{"formula": "Si(111), with one H on each top Si atom, after 5.2 exchanges per nm² of H for Cl", "case": "one impact of a neutral 50 eV Ar atom, incident along the normal, on a line that passes 1.16 Å from Cl 2.0 Å above the top and 1.16 Å from Si 0.1 Å below the top, slab at 0 K", "xc": "r2SCAN molecular dynamics", "remark": "one trajectory, not a mean", "closest approach of the projectile to any Cl atom [Å]": 1.62, "closest approach of the projectile to any H atom [Å]": 2.32, "closest approach of the projectile to any Si atom [Å]": 1.61, "greatest recoil energy of any of the slab's Si atoms [eV]": 6.98, "greatest recoil energy of any of the slab's Cl atoms [eV]": 13.39, "greatest recoil energy of any of the slab's H atoms [eV]": 0.99}